The point defect Ni_Ga in beta-gallium(III) oxide (at the Ga site with 6 O neighbors (average distance 2.00 Å), spin moment 1 μB in the 0 charge state and 2 μB in the -1 charge state) was studied in DFT-r2SCAN (remark: such energies were too low in their lab check), where its vertical photoluminescence energy for electron capture at charge 0 equals 0.62 eV and its E_abs for electron photoemission to the conduction band from q = -1 (vertical) equals 2.53 eV. 2-atom Ru cluster on the Cu(100) surface (minimum-energy configuration found, non-reacted with the surface) was studied in r2SCAN+rVV10 (remark: this method missed its lab check), where its energy per atom to break the cluster up completely into isolated adatoms on the surface equals 0.66 eV, its detachment energy of one atom to an isolated adatom equals 1.32 eV, its formation energy per metal atom (reference: bulk metal) equals 2.16 eV and its energy released per atom on forming the adsorbed cluster from free gas-phase atoms (positive if exothermic) equals 4.51 eV. An O atom (in C4H10O3P; bonded to H and P; donating an H bond to O) of reacted BuPO3H2 (split into C4H10O3P (on Hf) and H (on O)) on hydroxyl-covered monoclinic HfO₂(-111) with OH densities of 2.3 nm⁻² (terminal) and 2.3 nm⁻² (bridging) (at a coverage of 0.76/nm²) was studied in r2SCAN ΔSCF on r2SCAN+rVV10 geometries (remark: not checked against measurements; other products may be lower), where its core-level O 1s binding-energy shift (relative to O bonded to H and P in gaseous BuPO3H2) equals -1.68 eV, its initial-state part of the O 1s shift (relative to O bonded to H and P in gaseous BuPO3H2) equals -0.19 eV and its final-state (screening) part of the O 1s shift (relative to O bonded to H and P in gaseous BuPO3H2) equals -1.49 eV. An F atom (bonded to C; one of 6 alike) of intact adsorbed hexafluoroacetylacetone (enol) on amorphous Al₂O₃ surface at a coverage of 7.2 OH per nm² (at a coverage of 0.90/nm²) was studied in r2SCAN+rVV10 (remark: one small patch, and a learned potential made the glass; the surface is metastable, as it has a lower form), where its d_F-C equals 1.33 angstrom and its height z (z = 0 at the top heavy atom of the adsorbate-free surface) equals 2.9 angstrom.